Simulation summary

Formula, Symmetry, System, Method, Remark, Smallest-magnitude principal value of the ⁹¹Zr hyperfine tensor [MHz], Zirconium-91 principal hyperfine coupling (intermediate in magnitude) [MHz], ⁹¹Zr hyperfine interaction tensor eigenvalue of greatest magnitude [MHz]
HfZrO4, Pc, "Al on Zr's site next to W on Hf's site, polar orthorhombic phase, Hf and Zr in alternate (001) planes, charge -1, spin 1, about C1 symmetry, nucleus: Zr with 7 O at 2.04 to 2.28 Å, 3.46 Å from the atom with the most spin", HSE06 hybrid DFT, hardly checked against measurements for such a metal; the isotropic part is numerically unsure by about 3 MHz; the isotropic part lacks core polarization, -6.26, -6.84, -7.63
monoclinic ZrO₂, "P2₁/c, No. 14", "silicon–titanium complex (Si(Zr)–Ti(Zr)), charge +1, spin 1/2, about C1 symmetry, nucleus: Zr with 7 O at 2.04 to 2.28 Å, 2.18 Å from the atom with the most spin", HSE06 hybrid DFT, "a lower, rearranged state exists; the isotropic part is numerically unsure by about 3 MHz; the isotropic part lacks core polarization", 3.90, 6.49, 6.98